DFT results

A two-dimensional (2D) nanosheet of SeTeZr was studied in rSCAN, where its computed energy gap equals 0.00 eV.
CrN2Ti (No. 123) (SL with (m, n) = (1, 1)) was studied in vdW-DF-C09, where its computed energy gap equals 0.00 eV.
Mn3Sn2V3 (No. 187) was studied in PBE, where its computed energy gap equals 0.00 eV.
Within LDA, GaNb6Sb (No. 200) (SL with (m, n) = (1, 1)) is found to have a computed energy gap of 0.00 eV.
Within LDA, Mo2SSeTe2 (No. 156) is found to have a computed energy gap of 0.45 eV.
Within LDA (VWN), B2 BrCs is found to have a computed energy gap of 4.04 eV. Measurements on it find a band gap of 7.5 eV (mean value).
N4NbTaZr2 (No. 8) (SL with (m, n) = (1, 1)) was studied in PBEsol, where its computed energy gap equals 0.00 eV.
InAlN2 (I-42d) was studied in PBEsol, where its computed energy gap equals 1.22 eV. Experiment gives Al0.5In0.5N (alloy, wurtzite, P63mc) an optical gap of 2.56 eV (film, sputtered on sapphire, degenerate n-type 10^20-10^21 cm-3, Burstein-Moss shifted).
Within HSE06+D3(BJ), a two-dimensional (2D) nanosheet of Bi2SSe2 (bilayer, 0° twist, Se atop Se) is found to have a computed energy gap of 1.22 eV.
Within PBEsol0, GaInN3Sc (No. 8) is found to have a computed energy gap of 3.23 eV.
Within PBE, GaP (No. 166) is found to have a computed energy gap of 0.81 eV. As measured, GaP (F-43m) has a band gap of 2.2 eV (p-type).
Within PBE, AgAu (No. 156) (SL with (m, n) = (2, 2)) is found to have a computed energy gap of 0.00 eV.
SnGeSe4 (P-3m1) (1 + 1 superlattice) was studied in r2SCAN+rVV10, where its computed energy gap equals 0.00 eV.
Within optB86b-vdW, a two-dimensional (2D) nanosheet of STeW (bilayer, parallel stacking, S over Te) (remark: doubtful: the gap is so narrow that the bands may be crossed or inverted) is found to have a computed energy gap of 0.05 eV.
Within HSE06@PBE, HgZnSiSe2S2 (C2) (1 + 1 superlattice) (remark: doubtful: the step to a band edge, which was taken from another method's bands, may not hold here) is found to have a computed energy gap of 2.02 eV.
Within LDA (VWN), rutile O2Sn (No. 136) is found to have a computed energy gap of 0.83 eV. Experimentally, O2Sn (P42/mnm) has a band gap of 3.7 eV (rutile).